Simulation summary

the reaction Mo(N(CH3)2)4* → Mo(N(CH3)2)3* + N(CH3)2* on Mo(321)
functional: RPBE//rev-vdW-DF2
remark: no saddle, as the path falls straight to the products
energy barrier of the proposed pathway from the adsorbed reactant: 0.15 eV
maximum energy along the proposed reaction path, relative to the gas-phase reactant: -0.80 eV